First-principles data

a tunnelling model on HSE06 (our DFT code, unrelaxed) gives P substituting for Si in atomic layer 2 (site 4, coordinated by 1 Ni, 2 Ge and 2 Si) in sample 4 of an amorphous Ni0.50(Si,Ge)0.50 contact on Si0.5Ge0.5 a base-10 logarithm of the contact resistivity in Ω·cm² of -9.07.

a tunnelling model on r2SCAN (VASP, relaxed, k points: 4) predicts that the arsenic impurity occupying silicon site 1 in plane 5, surrounded by 4 Si, at an amorphous Ti0.50Si0.50 contact on silicon (sample 3) has a base-10 logarithm of the contact resistivity in Ω·cm² of -9.55.

a tunnelling model on r2SCAN (VASP, relaxed, force limit: 0.01, spin orbit: False) gives substitutional In on Si site 4 (2 Hf and 4 Si neighbors) in layer 2 of the a-Hf0.50Si0.50/Si interface (sample 3) a base-10 logarithm of the contact resistivity in Ω·cm² of -8.71.

a tunnelling model on HSE06+SOC gives substitutional S on Si site 1 (1 Ti and 4 Si neighbors) in layer 2 of the a-Ti0.50Si0.50/Si interface (sample 11) a base-10 logarithm of the contact resistivity in Ω·cm² of -9.16.

a tunnelling model on r2SCAN (VASP, relaxed) gives the B impurity occupying Si site 5 in the amorphous Ti0.50Si0.50 contact film on Si (sample 9, neighbouring atoms: 7 Ti and 1 Si) a base-10 logarithm of the contact resistivity in Ω·cm² of -8.49.

a tunnelling model on r2SCAN (VASP, relaxed) gives the boron impurity occupying silicon site 1 in plane 1, surrounded by 4 Si, at an amorphous Zr0.50Si0.50 contact on silicon (sample 3) a base-10 logarithm of the contact resistivity in Ω·cm² of -8.84.

a tunnelling model on HSE06+SOC predicts that As substituting for Si in atomic layer 2 (site 3, coordinated by 2 Ti, 1 Ge and 3 Si) in sample 4 of an amorphous Ti0.62(Si,Ge)0.38 contact on Si0.5Ge0.5 has a base-10 logarithm of the contact resistivity in Ω·cm² of -8.92.

a tunnelling model on HSE06 (VASP, unrelaxed) predicts that S for Ge in plane 3 (site 3, with 1 Ti, 1 Ge and 2 Si as neighbours) at a contact of amorphous Ti0.62(Si,Ge)0.38 on Si0.5Ge0.5, sample 3 has a base-10 logarithm of the contact resistivity in Ω·cm² of -9.38.

a tunnelling model on r2SCAN (VASP, relaxed, k points: 3) predicts that Al for Si in plane 1 (site 2, with 2 Ti and 2 Si as neighbours) at a contact of amorphous Ti0.50Si0.50 on Si, sample 10 has a base-10 logarithm of the contact resistivity in Ω·cm² of -8.81.

a tunnelling model on r2SCAN (VASP, relaxed, force limit: 0.01) predicts that the Ga_Si defect coordinated to 3 Ge and 1 Si at site 1 in plane 3 of Si0.5Ge0.5/a-Ti0.50(Si,Ge)0.50 junction sample 4 has a base-10 logarithm of the contact resistivity in Ω·cm² of -9.24.

a tunnelling model on HSE06+SOC predicts that substitutional In on Si site 3 (1 Ti and 4 Si neighbors) in layer 2 of the a-Ti0.62Si0.38/Si interface (sample 2) has a base-10 logarithm of the contact resistivity in Ω·cm² of -8.84.

a tunnelling model on HSE06+SOC gives the sulfur impurity occupying silicon site 1 in plane 1, surrounded by 4 Si, at an amorphous Pt0.50Si0.50 contact on silicon (sample 1) a base-10 logarithm of the contact resistivity in Ω·cm² of -9.04.